{"formula": "wurtzite AlN", "sg": "P63mc", "case": "Mg on Al's site next to a vacancy of N, charge +2, atom: Mg with 3 N at 1.95 to 1.98 Å, part of the defect", "xc": "PBEsol ΔSCF on r2SCAN geometries", "remark": "such values missed their lab check, which had only other elements; the frozen core may make Mg's shifts 10 to 20% too large", "Mg 2p binding energy minus that of magnesium substituting for aluminum in charge state -1 [eV]": 2.21}
{"formula": "gas-phase ion-pair formation e⁻ + GeMe3(SiH3) → GeMe2(SiH3)⁺ + CH3⁻ + e⁻", "xc": "B2GP-PLYP-D3(BJ)//ωB97X-D3(BJ)", "remark": "not checked against measurements", "reaction threshold energy from thermochemistry at 0 K [eV]": 9.76}
{"formula": "fluorinated wurtzite ZnO(10-10), with 11.9 F per nm²", "case": "reaction Zn* + 2 F* + Hacac(g) → Zn vacancy + ZnF(acac)(g) + HF(g) at a top Zn atom (originally bonded to 4 F and 1 O), 1.34 nm² cell", "xc": "ωB97M-V//r2SCAN+rVV10", "remark": "r2SCAN+rVV10 missed its lab check on which materials etch; the surface is metastable, as it has a lower form", "energy of the overall reaction per atom removed [eV]": 2.09}
{"formula": "tetragonal barium titanate", "case": "Cu at the Ba position", "xc": "G0W0 from r2SCAN + r2SCAN relaxation energies", "remark": "the perfect host is probably unstable at 0 K; less sure for a partly filled d or f shell; the host's gap is unsure; a doubtful quasiparticle; not converged with the cell's size; not checked against measurements", "transition level ε(0/−) measured from the VBM [eV]": 3.14}